Computed values

According to BEEF-vdW, GdAu2Si2 in P4/nmm, tetragonal has a heat of formation of -0.44 eV per atom.

At the optB86b-vdW level, TiCoNi2Ge2 in P4mm (remark: doubtful: it includes the strain energy of another functional's geometry) shows a heat of formation of -0.30 eV per atom.

According to TM, WCo2Cu in I4/mmm, tetragonal has a heat of formation of 0.07 eV per atom.

At the LDA level, AuIn2SnBi in P3m1 shows a heat of formation of -0.05 eV per atom.

According to RPA@r2SCAN, CaCu2Ga in R-3m, rhombohedral has a heat of formation of -0.24 eV per atom.

At the RPA@r2SCAN level, Sc2YSe in R3m, rhombohedral shows a heat of formation of -0.83 eV per atom.

According to LDA, ZrCrSb in Pnma, orthorhombic (remark: doubtful: it includes the strain energy of another functional's geometry) has a heat of formation of -0.20 eV per atom.

According to HSE06, ScHf2NbC4 in P2/m, monoclinic (remark: doubtful: it includes the strain energy of another functional's geometry) has a heat of formation of -0.91 eV per atom.